Within an optimally tuned hybrid (PBE-based, with a spin-orbit correction), triclinic Cd1 Ge2 O5 (P1̄) is found to have a calculated direct–fundamental bandgap difference (optimally tuned hybrid functional) of 0.15 eV. kesterite-type Cu₂ZnSiTe₄ was studied in an optimally tuned hybrid (PBE-based, with a spin-orbit correction), where its calculated direct–fundamental bandgap difference (optimally tuned hybrid functional) equals 0.22 eV. Within an optimally tuned hybrid (PBE-based, with a spin-orbit correction), monoclinic Mo4 O15 Y2 (P2₁/c) is found to have a calculated direct–fundamental bandgap difference (optimally tuned hybrid functional) of 0.06 eV. BiBr2F (Immm) was studied in an optimally tuned hybrid (PBE-based, with a spin-orbit correction), where its calculated direct–fundamental bandgap difference (optimally tuned hybrid functional) equals 0.09 eV. monoclinic Bi2 O11 Zr4 (C2/c) was studied in an optimally tuned hybrid (PBE-based, with a spin-orbit correction), where its calculated direct–fundamental bandgap difference (optimally tuned hybrid functional) equals 0.20 eV. monoclinic Cs3 In1 O3 (C2/m) was studied in an optimally tuned hybrid (PBE-based, with a spin-orbit correction), where its calculated direct–fundamental bandgap difference (optimally tuned hybrid functional) equals 0.02 eV. Within an optimally tuned hybrid (PBE-based, with a spin-orbit correction), rhombohedral Cu1 S3 Sb1 (R3̄) is found to have a calculated direct–fundamental bandgap difference (optimally tuned hybrid functional) of 0.05 eV. orthorhombic Br1 Cl1 Sn1 (Pnma) was studied in an optimally tuned hybrid (PBE-based, with a spin-orbit correction), where its calculated direct–fundamental bandgap difference (optimally tuned hybrid functional) equals 0.00 eV. alpha-ZnP₂O₆ (C2/c) was studied in an optimally tuned hybrid (PBE-based, with a spin-orbit correction), where its calculated direct–fundamental bandgap difference (optimally tuned hybrid functional) equals 0.04 eV. tetragonal Ca4 O5 Zn1 (I4) was studied in an optimally tuned hybrid (PBE-based, with a spin-orbit correction), where its calculated direct–fundamental bandgap difference (optimally tuned hybrid functional) equals 0.04 eV. Within an optimally tuned hybrid (PBE-based, with a spin-orbit correction), orthorhombic Bi2 In1 Nb1 O7 (Imma) is found to have a calculated direct–fundamental bandgap difference (optimally tuned hybrid functional) of 0.00 eV. Mg3V2O8 (Cmce) was studied in an optimally tuned hybrid (PBE-based), where its calculated direct–fundamental bandgap difference (optimally tuned hybrid functional) equals 0.01 eV, its tuned fraction of short-range exact exchange equals 23.5 % and its second central moment of the Wannier function used in the tuning procedure equals 0.99 Å². tetragonal B1 Ca3 N3 (P4/mmm) was studied in an optimally tuned hybrid (PBE-based), where its calculated direct–fundamental bandgap difference (optimally tuned hybrid functional) equals 0.01 eV, its tuned fraction of short-range exact exchange equals 18.6 % and its second central moment of the Wannier function used in the tuning procedure equals 1.90 Å². Within an optimally tuned hybrid (PBE-based, with a spin-orbit correction), layered antiperovskite Li₇O₂Br₃ (I4/mmm) is found to have a calculated direct–fundamental bandgap difference (optimally tuned hybrid functional) of 0.19 eV. trigonal Cu2 Pb1 S4 Si1 (P3₂21) was studied in an optimally tuned hybrid (PBE-based, with a spin-orbit correction), where its calculated direct–fundamental bandgap difference (optimally tuned hybrid functional) equals 0.21 eV. Within an optimally tuned hybrid (PBE-based, with a spin-orbit correction), barium tetragermanate-type BaSi₄O₉ (P321) is found to have a calculated direct–fundamental bandgap difference (optimally tuned hybrid functional) of 0.00 eV. Within an optimally tuned hybrid (PBE-based, with a spin-orbit correction), rhombohedral In2 O6 Pb1 Zn1 (R3) is found to have a calculated direct–fundamental bandgap difference (optimally tuned hybrid functional) of 0.00 eV. tetragonal Ag4 O4 Si1 (P4₂/n) was studied in an optimally tuned hybrid (PBE-based, with a spin-orbit correction), where its calculated direct–fundamental bandgap difference (optimally tuned hybrid functional) equals 0.30 eV. Within an optimally tuned hybrid (PBE-based), liberite (Li₂BeSiO₄) is found to have a calculated direct–fundamental bandgap difference (optimally tuned hybrid functional) of 0.29 eV, a tuned fraction of short-range exact exchange of 37.2 % and a second central moment of the Wannier function used in the tuning procedure of 0.90 Å². Within an optimally tuned hybrid (PBE-based, with a spin-orbit correction), monoclinic Ga4 K2 O7 (P2₁/c) is found to have a calculated direct–fundamental bandgap difference (optimally tuned hybrid functional) of 0.00 eV. Ga4SiO8 (C2/m) was studied in an optimally tuned hybrid (PBE-based, with a spin-orbit correction), where its calculated direct–fundamental bandgap difference (optimally tuned hybrid functional) equals 0.02 eV. orthorhombic Li1 O4 Sc1 Si1 (Pnma) was studied in an optimally tuned hybrid (PBE-based), where its calculated direct–fundamental bandgap difference (optimally tuned hybrid functional) equals 0.00 eV, its tuned fraction of short-range exact exchange equals 34.8 % and its second central moment of the Wannier function used in the tuning procedure equals 0.92 Å². Within an optimally tuned hybrid (PBE-based, with a spin-orbit correction), rhombohedral As1 Cd1 In1 S1 (R3m) is found to have a calculated direct–fundamental bandgap difference (optimally tuned hybrid functional) of 0.00 eV. Within an optimally tuned hybrid (PBE-based, with a spin-orbit correction), La2Bi4O9 (C2) is found to have a calculated direct–fundamental bandgap difference (optimally tuned hybrid functional) of 0.11 eV.